Simulation summary

DD-PBE0 on HSE06 geometries gives F on O's site next to Ti on Zr's site in monoclinic ZrO2 [P21/c] (charge 0, spin 1/2, on the O site with 3 Zr at a mean 2.09 Å, about C1 symmetry, nucleus: Zr with 7 O at 2.06 to 2.29 Å, 3.38 Å from the atom with the most spin) (remark: not checked against measurements) a C_Q(⁹¹Zr) of -20.9 MHz. HSE06 predicts that the (Ga_Hf + W_Hf) complex in ordered Hf₀.₅Zr₀.₅O₂ [Pc] (polar orthorhombic phase, Hf and Zr in alternate (001) planes, charge 0, spin 1/2, about C1 symmetry, nucleus: Zr with 7 O at 2.02 to 2.32 Å, 3.46 Å from the atom with the most spin) (remark: not checked against measurements; the sign means little, as η is near 1) has a C_Q(⁹¹Zr) of 25.2 MHz and a quadrupole asymmetry parameter of 0.97.